Simulation summary

## SiH2CH3(ads) → SiHCH3(ads) + H(ads) on C54-TiSi2(131) (Si/Ti termination, a < b < c)
rev-vdW-DF2 results
remark: this method missed its lab check
energy barrier for the surface reaction from the adsorbed initial state: 0.34 eV

## 4H-SiC (P63mc) with S on 1.56% of the Si sites (7.6×10²⁰ cm⁻³), periodic array of neutral dopants, site beside 4 C (hexagonal), at the undoped r2SCAN lattice, site symmetry m, no spin-orbit coupling
TASK on r2SCAN geometries results
remark: not checked against measurements; another form is close in energy, and other methods may prefer it
energy shift on doping of the lowest component of the split conduction band minimum: -0.169 eV
spectral weight of the lowest CBM-derived level: 14 %
energy of the second-lowest split conduction-band-edge level in the doped crystal relative to the undoped edge: -0.028 eV
unfolding weight of the second CBM sublevel in order of increasing energy: 31 %
3rd-lowest CBM sublevel shift (doped minus undoped): 0.025 eV
spectral weight of the third-lowest CBM-derived level: 20 %

## bare m-ZrO2(-111) surface, surface Zr atom (bonded to 6 O, and to O of the adsorbate; 1.4 Å below the adsorbate-free surface's top heavy atom; one of 2 alike) beside reacted CF3COOH (split into C2F3O2 (on Zr) and H (on O)), 0.75 nm⁻² coverage
HSE06 ΔSCF on r2SCAN+rVV10 geometries results
remark: its lab check passed, but had no case like this; other products may be lower; less sure for a transition metal in a compound
Zr 3d5/2 core-level shift with respect to the substrate line: 0.03 eV

## hydroxylated (0001) slab of wurtzite ZnO (bridging OH: 5.6 nm⁻²), C atom (in C4H13N2Si; bonded to 3 H and N; one of 4 alike) of the adsorbed product of the step O-H* + SiH(NMe2)3 → O-SiH(NMe2)2* + HNMe2, 0.92 nm⁻² coverage
r2SCAN ΔSCF on r2SCAN+rVV10 geometries results
remark: not checked against measurements; the slab has an unscreened polarization field; the product may have lower forms
C 1s core-level shift relative to C bonded to 3 H and N in gas-phase SiH(NMe2)3: -1.63 eV
initial-state shift ΔE_init(C 1s) relative to C bonded to 3 H and N in a free SiH(NMe2)3 molecule: -0.35 eV
final-state contribution to the C 1s core-level shift vs. C bonded to 3 H and N in gas-phase SiH(NMe2)3: -1.28 eV